Computed values

Task: estimate the RPBE ΔSCF on r2SCAN+rVV10 geometries result for a surface Mo atom (bonded to 10 Mo, and to O and C of the adsorbate; level with the adsorbate-free surface's top heavy atom; one of 2 alike) beside intact adsorbed RuCpEt(CO)2 on bare Mo(110) surface (0.89 nm⁻² coverage) (remark: its lab check passed, but had no case like this).
Answer: Mo 3d5/2 binding energy (referenced to the Fermi level, calibrated to one measured line) 227.79 eV and ΔEB(Mo 3d5/2) relative to the substrate line -0.11 eV

Q: What does r2SCAN+rVV10 give for the etch step (*Si)SiF3 + H2O(g) → *SiH + SiF3(OH)(g) (H2O breaking the last Si-Si back bond; once the site has reacted with 2 F2) on Si(111) surface with each topmost Si atom bonded to one F atom (computational cell spanning 1.15 nm² in the surface plane) (remark: this method missed its lab check on barriers; an adsorbed atom starts beneath the surface; may include the relief of strain in an etched pit; other bonds change too)?
A: The reverse barrier from the adsorbed products is 2.14 eV.

Q: What does r2SCAN+rVV10 give for the band of the symmetric N-H stretch of NH2 bonded to Si (one mode per cell) at the reacting site after the step Mo(CO)6 → Mo(CO)5* + CO on β-Si₃N₄(0001) with surface densities of 6.0 nm⁻² for NH₂ and 6.0 nm⁻² for NH (cell covering 1.5 square nanometres) (remark: not checked against measurements; the product may have lower forms)?
A: The IR intensity per cell from the dynamic dipole normal to the surface is 0.7 km/mol.

Q: What does ωB97M-V//PBE0-D3(BJ) give for gaseous MoCpEt(CO)3?
A: The ground-state spin multiplicity is 1.

Task: estimate the LAK on r2SCAN geometries result for an O atom (bonded to 1 In and 3 Zn at 1.94 to 2.22 Å) in amorphous phase of InGaZnO₄ (270 K/ps quench) (defect-free, melt-quenched sample 5) (remark: such values missed their lab check; a learned potential made the glass; the sign means little, as η is near 1).
Answer: C_Q(¹⁷O) 1.44 MHz

Q: What does DD-PBE0 give for missing oxygen atom in amorphous In-Ga-Zn oxide with In, Ga and Zn in the atomic ratio 1:4:1 (174-atom supercell, sample 4) (remark: a learned potential made the glass; not checked against measurements)?
A: The EC − ε(+2/0) with each charge state at its lowest-energy site is 0.74 eV.

Q: What does PBE0-D3(BJ) give for gaseous Li(dmamp) (dmamp: 1-dimethylamino-2-methyl-2-propoxo)?
A: The dipole moment μ is 5.50 D, the HOMO energy, E_HOMO is -5.42 eV, the calculated ΔE_HOMO-LUMO is 4.78 eV, the zero-point vibrational energy (ZPVE) is 525.4 kJ/mol, the molar entropy under standard conditions of pressure, 298 K is 412 J/(mol K) and the harmonic wavenumber of the strongest infrared band is 2989 cm^-1.

Task: estimate the r2SCAN-D4//ωB97X-D3(BJ) result for the gas-phase dissociative ionization e⁻ + WCp(CO) → WCp⁺ + CO + 2 e⁻ (remark: not checked against measurements; a ground state's spin is unsure).
Answer: reaction threshold energy from thermochemistry at 0 K 8.92 eV

Q: What does HSE06 hybrid DFT give for nitrogen substituting for oxygen in amorphous indium gallium oxide with In:Ga = 1:1 (on a fourfold-coordinated O site with Ga (1.98, 2.04 Å) and In (2.16, 2.54 Å) neighbors in the defect-free host) (remark: a learned potential made the glass; not checked against measurements, and a related check on crystals missed; one site in one model)?
A: The reaction energy Er for occupying the vacant O site from ½N₂ (charge state going from 0 to -1, electron chemical potential at the CBM, negative if downhill) is -0.52 eV and the reaction energy Er for occupying the vacant O site from ½N₂ (charge state going from +2 to -1, electron chemical potential at the CBM, negative if downhill) is -0.70 eV.

Task: estimate the optB88-vdW//rev-vdW-DF2 result for Al(CH₃)I₂(ads) on Al₃Ti(110) with Al termination (remark: the same calculation in rev-vdW-DF2 missed its lab check; some starts fell apart, so it may be short-lived).
Answer: adsorption energy E_ads (negative = bound) -1.99 eV and formation energy relative to Al(s), CH₄(g), HI(g) and H₂(g) -3.50 eV

Q: What does r2SCAN+rVV10 give for the reaction Hf(OtBu)4 → Hf(OtBu)3* + OtBu* (Hf(OtBu)4 = tetrakis(tert-butoxo)hafnium) at a full inhibitor layer of acetylacetone (enol) (bound by Hacac → C5H7O2* + ½ H2; 2.5 per nm²), less one molecule per cell, on bare Ru(0001) (1.57 nm² cell) (remark: not checked against measurements; from a constrained structure, not a true saddle)?
A: The transition-state energy referenced to the reactants at infinite separation is -0.08 eV, the barrier height measured from the adsorbed state is 1.20 eV and the inhibitor-induced shift in transition-state energy (inhibited minus uninhibited surface, each at its best site) is 2.36 eV.

Q: What does PBEsol on rescaled r2SCAN geometries give for F hopping between interstitial positions in tungsten (Pm3̄n) (remark: not checked against measurements)?
A: The 3D migration energy barrier Em without zero-point correction is 0.62 eV and the 3D diffusion barrier with r2SCAN zero-point correction is 0.61 eV.

Q: What does transition-state theory on ωB97M-V//r2SCAN+rVV10 give for the reaction O-H* + Ru(EtCp)2 → O-Ru(EtCp)* + EtCpH (Ru(EtCp)2 = bis(ethylcyclopentadienyl)ruthenium) at a full inhibitor layer of pivalic acid (bound by tBuCOOH + OH* → C5H9O2* + H2O; 2.8 per nm²), less one molecule per cell, on amorphous SiO2 with 4.1 OH per nm² (1.45 nm² cell, gas at 10 Pa) (remark: not checked against measurements; an unconfirmed saddle; one patch of a glass that a learned potential made; the separated products may be too high; the slab has a lower form; with estimated vibrations)?
A: The log10 of the net rate per site in s⁻¹ at 150 °C, ignoring competing reactions is -19.6, the log10 of the net rate per site in s⁻¹ at 250 °C, ignoring competing reactions is -16.2 and the log10 of the net rate per site in s⁻¹ at 350 °C, ignoring competing reactions is -14.0.

Task: estimate the r2SCAN+rVV10 result for the reaction 1/2 Br2(g) → Br(surface) on Br-covered Al(111) at a coverage of 7.3 Br atoms/nm², starting from the clean surface (simulation cell with a 0.83 nm² cross-section parallel to the surface) (remark: this method missed its lab check; a rebuilt layer, which a real surface needn't reach).
Answer: cumulative average reaction energy up to this coverage, starting from zero -1.90 eV and interval-averaged reaction energy (coverage from 4.8/nm² to the current coverage) -1.92 eV

Q: What does RPBE//r2SCAN+rVV10 give for the reaction O(surface) + F2(g) → 2 F(surface) + 1/2 O2(g) on a-TiO₂(101) (a = anatase), initially bare, with 2.6 O per nm² each replaced by 2 F (simulation cell with a 1.16 nm² cross-section parallel to the surface) (remark: not checked against measurements)?
A: The cumulative average reaction energy up to this coverage, starting from zero is -4.09 eV.

Task: estimate the r2SCAN meta-GGA result for a vacancy of Ga in β-Ga2O3 (C2/m) (on the Ga site with 4 O neighbours at a mean 1.84 Å, net spin 1 μB at charge -2 and 0 μB at charge -3, in a metastable form at charge -2) (remark: one charge is never the lowest (negative U); other motions may carry the capture; the host also self-traps holes; such barriers missed their lab check, and real ones can be far lower).
Answer: Marcus-theory energy barrier to hole capture, initial charge -3 0.07 eV

Task: estimate the rev-vdW-DF2 result for cyclo[CH(SiH)CHCHCHCH] adsorbed on Si-terminated ZrSi2(021) (axes c < a < b) (remark: this method missed its lab check).
Answer: E_f [SiH₄(g)/CH₄(g)/H₂(g) reference] 4.69 eV

Q: What does optB88-vdW on rev-vdW-DF2 geometries give for an ordered monolayer of the thiol C11H24S (R-SH → RS* + ½ H2, R = undecyl) on bare Au(111) (4.58 molecules per nm², 1 per cell) (remark: this kind of calculation missed its lab check; without the metal adatoms that real thiolates bind; such changes were mostly too negative; noisy by about 0.05 eV; without the herringbone reconstruction)?
A: The work-function modification Δϕ due to the coating is -1.46 eV.

Task: estimate the r2SCAN-D4//ωB97X-D3(BJ) result for the gas-phase dissociative ionization e⁻ + ZnMe(iBu) → Zn(iBu)⁺ + CH3 + 2 e⁻ (remark: not checked against measurements).
Answer: reaction threshold energy from thermochemistry at 0 K 9.70 eV

Q: What does rev-vdW-DF2 give for Rh(C2H4)Cp adsorbed on Rh(111)?
A: The Bader charge on the adsorbate (net) is -0.22 e, the adsorbate-induced work function change, one adsorbate per 1.01 nm² is -1.24 eV and the largest harmonic frequency of the adsorbed species is 3093 cm^-1.

Task: estimate the r2SCAN+rVV10 with PBEsol's Born charges and ε∞ result for CaTiO₃ with the perovskite structure ((110) film, biaxial ε∥ = -2%, SG Pnma, pc axes a ≤ b, monodomain, 0 K, const. strain) (remark: this method missed its lab check; a very soft mode makes the permittivity uncertain normal to the film; functionals disagree over twofold along one direction; r2SCAN+rVV10 overestimates undoped CaTiO3's permittivity).
Answer: mean zero-frequency dielectric permittivity ε(0) 380, zero-frequency dielectric constant for E ⊥ film plane 680, εa(0) 530, total (electronic + ionic) dielectric constant along b 530 and zero-frequency relative permittivity for E ∥ c 77.8

Task: estimate the scalar-relativistic MP2 result for an isolated pair of neutral Cs and Bi atoms (lowest electronic state found, spin-unrestricted) (remark: unlike r2SCAN's).
Answer: net number of unpaired electrons at 0.8 Å 4

Task: estimate the a collision-limit estimate on CCSD(T)//PBE0-D3(BJ) result for the gas-phase reaction YI → Y + I (remark: not checked against measurements; the program warned about an electronic state).
Answer: maximum possible log10 k∞ at 200 °C, k∞ in s⁻¹ -25.2, maximum possible log10 k∞ at 300 °C, k∞ in s⁻¹ -18.2 and maximum possible log10 k∞ at 400 °C, k∞ in s⁻¹ -13.3

Task: estimate the ωB97M-V/SMD//B3LYP-D4 result for the second intermediate in the aqueous cleavage of the Si-O bond of Si(OH)3-OAl(OH)2(H2O) (a cluster model of a silicate of Al) by HF2⁻ (3 further explicit waters, etchant at 1 mol/L, associative path; at this point: adduct).
Answer: Si-O WBO (bond to leaving group) 0.44, IAO charge on the central Si atom 1.92 e, IAO atomic charge on the departing O atom -0.89 e and Wiberg bond order (WBO) of the new silicon–fluorine bond 0.49

Q: What does PBE0-D3(BJ)//ωB97X-D3(BJ) give for TeO₂Cl₂ → TeO₂Cl + Cl (gas phase) (remark: not checked against measurements)?
A: The BDE at 0 K is 2.20 eV.

Task: estimate the r2SCAN meta-GGA result for interstitial As in wurtzite GaN (P63mc).
Answer: closest arsenic–nitrogen distance, charge state +3 1.80 Å, closest arsenic–nitrogen distance, charge state +1 1.87 Å, closest arsenic–nitrogen distance, charge state 0 1.78 Å and closest arsenic–nitrogen distance, charge state -1 1.84 Å

Q: What does LAK on r2SCAN geometries give for a Zn atom (bonded to 5 O; to 4 O without the defect; 2.51 Å from the defect) at interstitial H (charge +1; as a hydroxyl; nearest metals Zn at 2.5 Å, Zn at 2.5 Å, Zn at 2.5 Å, In at 2.6 Å and In at 2.7 Å) in non-crystalline In–Ga–Zn oxide with [In]:[Ga]:[Zn] = 2:1:2 (remark: such values missed their lab check; a learned potential made the glass; the structure isn't a minimum in HSE06)?
A: The ⁶⁷Zn quadrupole coupling constant (C_Q) is 9.6 MHz.

Q: What does DD-r2SCAN give for P on O's site in wurtzite ZnO (P63mc) (in its lowest form at each charge) (remark: not checked against measurements)?
A: The charge-state -1 relaxation volume, Fermi level pinned to the valence band edge is 13.3 Å3, the ΔV_rel (q = -1, EF = EC) is 10.8 Å3, the linear strain dependence of the formation energy under in-plane biaxial tension on (001), defect charge -1, Fermi level pinned at the valence band edge is -118 meV/% and the formation energy strain slope, uniaxial tension ∥ [100], q = -1, EF − E_VBM = 0 is -32 meV/%.

Task: estimate the r2SCAN+rVV10 result for one triplet O2 molecule in borophosphosilicate glass (Si₂₈B₆P₄O₇₅, B:P:Si = 3:2:14) (deepest energy well in a single cell, centered 3.01 Å from the closest atom of the undisturbed matrix, with a closest O–O contact of 2.91 Å) (remark: not checked against measurements; the glass is a bond-switching model; the search can miss sites where the gas takes an electron or reacts).
Answer: binding energy of the dissolved species in the host (free gas as zero, negative if bound) -0.33 eV and zero-point energy correction to the solution energy 0.03 eV

Task: estimate the r2SCAN meta-GGA result for C on As's site next to interstitial H in CuAu-I ordered InGaAs2 (P-4m2) (an ordered alloy, in its lowest form at each charge) (remark: not checked against measurements).
Answer: lowest eigenvalue of the elastic dipole tensor in charge state 0 (positive for lattice expansion) -7.3 eV, median of the three elastic dipole tensor eigenvalues for the defect with charge 0 (positive when the crystal tends to expand) -6.4 eV and elastic dipole tensor, max. principal value (q = 0, > 0 for expansion) 0.9 eV

Task: estimate the r2SCAN+rVV10 result for the reaction Si-O + H2O → Si-OH + H-O of one molecule with one Si-O bond in amorphous La2Si2O7 (mean over 3 typical bonds) (remark: barely checked against measurements; a learned potential made the glass; probably about 0.2 eV too low, to judge by coupled cluster on molecules; the search is unsure in glasses with a metal; at some sites the attacked bond doesn't fully break; a higher saddle may lie on the way; at some sites a higher saddle may lie on the way).
Answer: ETS (vs. free gas + empty glass) 1.03 eV

Q: What does r2SCAN meta-GGA give for the 28 In atoms in non-crystalline In–Ga–Zn oxide with [In]:[Ga]:[Zn] = 2:2:1 (defect-free, melt-quenched sample 1) (remark: such values missed their lab check, which had only other elements; a learned potential made the glass)?
A: The site-averaged absolute value of C_Q for ¹¹⁵In (all In sites) is 197 MHz, the mean absolute ¹¹⁵In quadrupolar coupling constant C_Q over the 12 sites coordinated by 5 O atoms is 209 MHz and the mean absolute ¹¹⁵In quadrupolar coupling constant C_Q over the 15 sites coordinated by 6 O atoms is 181 MHz.